Task: estimate the r²SCAN result for an ordered alloy with B substituting for 1 of 2 Al atoms in AlN (P63mc) (wz-AlBN2, charge-neutral, SG Cm, B in fully occupied (0001) layers, shear loading on (10-10) along [-12-10], remaining stresses relaxed) (remark: the cell distorts with no load, and only one orientation of that was followed; B has broken a bond, so the cell is no longer wurtzite).
Answer: length of the most stretched Al–N bond at 0% shear strain 1.906 Å, length of the most stretched Al–N bond at 1.4% shear strain 1.910 Å, length of the most stretched Al–N bond at 3.5% shear strain 1.915 Å, length of the most stretched Al–N bond at 7% shear strain 1.924 Å, length of the most stretched Al–N bond at 10.5% shear strain 1.932 Å and length of the most stretched Al–N bond at 12.2% shear strain 1.935 Å